{"formula": "BiGaSe", "sg": "P3m1", "xc": "r2SCAN+rVV10", "reflectance at a wavelength of 450 nm [%]": 38, "reflectance at a wavelength of 550 nm [%]": 37, "reflectance at a wavelength of 633 nm [%]": 21, "reflectance at a wavelength of 650 nm [%]": 20}
{"formula": "Au₇Cu₅Ba", "sg": "Imm2, No. 44", "xc": "r2SCAN", "reflectance at a wavelength of 450 nm [%]": 52, "reflectance at a wavelength of 550 nm [%]": 60, "reflectance at a wavelength of 633 nm [%]": 65, "reflectance at a wavelength of 650 nm [%]": 66}
{"formula": "Mg₅Y₆Ge", "sg": "Cmmm, No. 65", "xc": "r2SCAN", "reflectance at a wavelength of 450 nm [%]": 54, "reflectance at a wavelength of 550 nm [%]": 52, "reflectance at a wavelength of 633 nm [%]": 56, "reflectance at a wavelength of 650 nm [%]": 57}
{"formula": "CaPdPtGa5", "sg": "Imm2", "xc": "r2SCAN", "reflectance at a wavelength of 450 nm [%]": 60, "reflectance at a wavelength of 550 nm [%]": 65, "reflectance at a wavelength of 633 nm [%]": 68, "reflectance at a wavelength of 650 nm [%]": 68}
{"formula": "BiCuTi", "sg": "Pmma, No. 51", "xc": "r2SCAN+rVV10", "reflectance at a wavelength of 450 nm [%]": 52, "reflectance at a wavelength of 550 nm [%]": 50, "reflectance at a wavelength of 633 nm [%]": 52, "reflectance at a wavelength of 650 nm [%]": 53}
{"formula": "Ga₂RhSr₆", "sg": "P6̄2m, No. 189", "xc": "r2SCAN", "reflectance at a wavelength of 450 nm [%]": 42, "reflectance at a wavelength of 550 nm [%]": 54, "reflectance at a wavelength of 633 nm [%]": 63, "reflectance at a wavelength of 650 nm [%]": 64}
{"formula": "V2WB6", "sg": "P6/mmm", "xc": "r2SCAN", "reflectance at a wavelength of 450 nm [%]": 50, "reflectance at a wavelength of 550 nm [%]": 60, "reflectance at a wavelength of 633 nm [%]": 70, "reflectance at a wavelength of 650 nm [%]": 73}
{"formula": "In₅Ag", "sg": "P4/mmm, No. 123", "xc": "r2SCAN", "reflectance at a wavelength of 450 nm [%]": 89, "reflectance at a wavelength of 550 nm [%]": 89, "reflectance at a wavelength of 633 nm [%]": 89, "reflectance at a wavelength of 650 nm [%]": 89}
{"formula": "V6AuAl", "sg": "Pm-3", "xc": "r2SCAN", "reflectance at a wavelength of 450 nm [%]": 58, "reflectance at a wavelength of 550 nm [%]": 61, "reflectance at a wavelength of 633 nm [%]": 60, "reflectance at a wavelength of 650 nm [%]": 60}
{"formula": "Sc₃Y₂Si₄", "sg": "P2₁/c, No. 14", "xc": "r2SCAN", "reflectance at a wavelength of 450 nm [%]": 43, "reflectance at a wavelength of 550 nm [%]": 47, "reflectance at a wavelength of 633 nm [%]": 49, "reflectance at a wavelength of 650 nm [%]": 49}
{"formula": "TaHfB₄", "sg": "P6/mmm, No. 191", "xc": "r2SCAN", "reflectance at a wavelength of 450 nm [%]": 44, "reflectance at a wavelength of 550 nm [%]": 57, "reflectance at a wavelength of 633 nm [%]": 61, "reflectance at a wavelength of 650 nm [%]": 62}
{"formula": "Pt2MnGa", "sg": "I4/mmm", "xc": "r2SCAN", "reflectance at a wavelength of 450 nm [%]": 47, "reflectance at a wavelength of 550 nm [%]": 53, "reflectance at a wavelength of 633 nm [%]": 55, "reflectance at a wavelength of 650 nm [%]": 55}
{"formula": "Rh₆La₂Sb", "sg": "C2/m, No. 12", "xc": "r2SCAN", "reflectance at a wavelength of 450 nm [%]": 51, "reflectance at a wavelength of 550 nm [%]": 55, "reflectance at a wavelength of 633 nm [%]": 61, "reflectance at a wavelength of 650 nm [%]": 62}
{"formula": "NiCaNa", "sg": "P3̄m1, No. 164", "xc": "r2SCAN", "reflectance at a wavelength of 450 nm [%]": 45, "reflectance at a wavelength of 550 nm [%]": 48, "reflectance at a wavelength of 633 nm [%]": 55, "reflectance at a wavelength of 650 nm [%]": 59}
{"formula": "YNi4Ga", "sg": "P-6m2", "xc": "r2SCAN", "reflectance at a wavelength of 450 nm [%]": 55, "reflectance at a wavelength of 550 nm [%]": 61, "reflectance at a wavelength of 633 nm [%]": 65, "reflectance at a wavelength of 650 nm [%]": 65}
{"formula": "Ni₃Sb₂Te₂", "sg": "C2/m, No. 12", "xc": "r2SCAN", "reflectance at a wavelength of 450 nm [%]": 51, "reflectance at a wavelength of 550 nm [%]": 58, "reflectance at a wavelength of 633 nm [%]": 64, "reflectance at a wavelength of 650 nm [%]": 65}